Task: estimate the r2SCAN result for orthorhombic AuK₂Sb (#63).
Answer: volume per atom 34 A^3/atom

Task: estimate the PBE result for tetragonal Zn₄AuPt₄Cr (#99).
Answer: calculated Eg 0.0 eV